Simulation summary

[DFT-PBEsol] Fe2Ni9Zn in P4/mmm, #123, neutral Ni vacancy (V_Ni) (site 1 of 4), 48-atom cell: electronic density of states near the Fermi level (within about 0.4 eV) = 0.859 states/eV per atom, DOS spin polarization near EF = -43.77 %, total spin moment ms of the cell = 40.21 Bohr magnetons, maximum atom-resolved spin moment = 2.778 Bohr magnetons
[DFT-HSE06] Mn3Nb6O11 in P-3m1, #164, neutral Ar interstitial (Ar_i), 40-atom cell, from the pure elements (remark: not the ground state; doubtful: it includes the strain energy of another functional's geometry): E_form = 5.62 eV
[DFT-HSE06] BaPdZn2 in Cmcm, #63, (001)-oriented surface, 15.1 Å film (remark: doubtful: it includes the strain energy of another functional's geometry): γ_surf = 0.68 J/m2
[DFT-HSE06] F6PdRb in R-3m, #166, (11-20)-oriented surface, 11.6 Å film: calculated bandgap = 0.00 eV
[r2SCAN+D3(BJ)] body-centered cubic vanadium metal, (111)-oriented surface, 7.7 Å film: work function Φ = 3.75 eV; vs experiment: V (bcc, Im-3m): work function 4.3 eV (photoelectric emission)
[HISS] Bi3La7N2 in Cmmm, #65, (100)-oriented surface, 7.7 Å film: calculated bandgap = 0.00 eV
[DFT-HSE06] RuCu3Al4 in P4/mmm, Ga substituting for Al, 1 in 16: ΔE_sub = 0.51 eV
[r2SCAN+D3(BJ)] Ge5N8Zr in I-4, #82: calculated widest gap in the density of states around EF = 1.851 eV, calculated highest occupied to lowest unoccupied eigenvalue gap = 1.851 eV
[r2SCAN+D3(BJ)] Ga2S5 in C2/m, #12: me* = 0.35 mₑ
[DFT-HSE06] AgCaSr in C2/m, #12, (110)-oriented surface, 8.1 Å film: electronic density of states near the Fermi level (within about 0.2 eV) = 0.616 states/eV per atom
[DFT-HSE06] GdScSi in I4/mmm, (100) surface, 8.3 Å film: electronic density of states near the Fermi level (within about 0.2 eV) = 0.402 states/eV per atom, DOS spin polarization near EF = 76.19 %, maximum atom-resolved spin moment = 7.370 Bohr magnetons
[DFT-r2SCAN] hexagonal close-packed aluminium, (10-11)-oriented surface, 10.9 Å film: work function Φ = 4.15 eV; vs experiment: Al (fcc, Fm-3m): work function 4.08 eV
[vdW-DF2] EuHCl (europium hydride chloride) in P4/nmm, #129: net spin moment = 2.33 μB/atom
[MACE-MPA-0 (machine-learned potential)] Heusler Co2FeGe in Fm-3m, #225: average volume per atom = 11.8 Å^3/atom
[DFT (LDA)] CaSi2Zn2 in I4/mmm, #139, (100)-oriented surface, 8.3 Å film (remark: doubtful): electronic density of states near the Fermi level (within about 0.2 eV) = 0.309 states/eV per atom
[TM] As2Ir2Sr in I4/mmm, #139, (100)-oriented surface, 4.0 Å film: calculated bandgap = 0.00 eV
[DFT-r2SCAN] Ge3O8V in Immm, #71: strong-absorption onset (α = 10 μm⁻¹) = 2.782 eV, reflectance R at λ = 589 nm = 17.41 %, refractive index at a wavelength of 589 nm = 2.432, extinction coefficient at 589 nm = 0.011, refractive index at a wavelength of 193 nm = 2.333, extinction coefficient at 193 nm = 0.773
[DFT-r2SCAN] MgPt6Zn in Fm-3m, #225: ΔHf = -0.49 eV atom⁻¹
[DFT-r2SCAN] Ga3Al4P4As3 in R3m, neutral Ga vacancy (site 3 of 3), 42-atom cell, from the pure elements (remark: doubtful): E_form = 4.04 eV
[HSE03] Hf3Sb in I-4, (100) surface, 11.1 Å film (remark: doubtful: it includes the strain energy of another functional's geometry): γ_surf = 1.75 J/m2
[SCAN+rVV10] K2TlPO4 in Imm2 (remark: doubtful): me* = 0.99 mₑ
[DFT-PBEsol] I2KTl in C2/m, #12 (remark: doubtful: it relaxed to a cell whose proportions differ from the given one's by over 8%): elastic-constant Debye temperature TD = 109.0 K
[DFT-HSE06] La2PbSnO6 in R3, neutral Pb vacancy, 40-atom cell (remark: doubtful): calculated widest gap in the density of states around EF = 1.920 eV
[DFT-PBEsol] Ba6IrO2 in C2/m, #12, (010)-oriented surface, 6.5 Å film: γ_surf = 0.41 J/m2
[PET-OMat-S (machine-learned potential)] Sc3SiC in Pm-3m, Sn substituting for Si, 1 in 7: ΔE_sub = -0.52 eV
[DFT-PBEsol] CuGdO2, (11-20)-cut slab, about 7 Å thick (on the ordered crystal's own axes), with Co for the outermost Gd: avg. NN distance rNN = 1.872 angstrom, geometric thickness (center to center of the outermost atoms) = 4.682 angstrom, nearest-neighbour distance from a substitution site to the rest of the slab = 1.852 angstrom
[r2SCAN+D3(BJ)-ATM] YZnPS in R-3m, sheet, 1 layer: cleavage energy = 0.24 J/m2
[DFT (LDA)] Ga2GeTe in I-42d, (110) surface, 12.6 Å film: CBM depth below vacuum = 4.28 eV
[DFT-PBEsol] AsCu3Te4 in Fmm2, #42: electronic density of states near the Fermi level (within about 0.4 eV) = 0.423 states/eV per atom
[DFT-HSE06] Sr2Cu2CoO2S2 in I4/mmm, (100) surface, 5.7 Å film: net spin moment = 0.33 μB/atom
[DFT-PBEsol] B2Ta3 in P4/mbm, #127, B-site O (O_B), 1 in 12: ΔE_sub = 0.09 eV
[DFT-PBEsol] Ag5Cu, (010)-cut slab, about 8 Å thick ({11-20} on the underlying hexagonal axes), with Cd for the outermost Ag: work function Φ = 4.02 eV